First-principles data

Pt3Ga (space group I4/mcm), (101) surface, 4.5 Å film by PBEsol => surface energy σ 1.79 J/m²
orthorhombic Ca2RhIr3Sn4 (space group #21), As incorporated on the Sn sublattice (AsSn) (site 2 of 3), site fraction 1/12 by r2SCAN => energy of substitution -0.10 eV
LiSnS2 (space group R-3m), (10-10) surface, 5.4 Å film by PBEsol => surface energy σ 0.45 J/m²
tetragonal RhIn2(101) slab (space group #140), 4.3 Å slab by PBEsol (remark: doubtful: the cells may differ in a second way, such as a distortion that only some of them made, so their differences needn't come from the stated change) => surface energy σ 1.03 J/m²
orthorhombic VOBr2 (space group #71), ultrathin sheet, number of layers: 1 by TM => net magnetization 0.25 Bohr magnetons per atom
cubic Laves phase PuIr2, Hf incorporated on the Pu sublattice (HfPu), site fraction 1/8 by r2SCAN => density of states within about 0.4 eV of the Fermi energy 1.342 states/eV per atom, spin polarisation in the vicinity of the Fermi level 56.51 %, net μ_spin per cell 33.85 Bohr magnetons, largest atomic spin magnetic moment 5.030 Bohr magnetons
trigonal Y2CuAl3(11-20) slab (space group #156), 8.9 Å slab by PBEsol => E_vac − E_F 3.91 eV
cubic Ca6Sn2NF (space group #225) by HSE06 => lowest photon energy hν with α ≥ 10 μm⁻¹ 1.379 eV, power reflection coefficient at 589 nm 34.51 %, 589 nm refractive index 3.482, optical constant k at λ = 589 nm 1.087, 193 nm refractive index 1.020, optical constant k at λ = 193 nm 1.547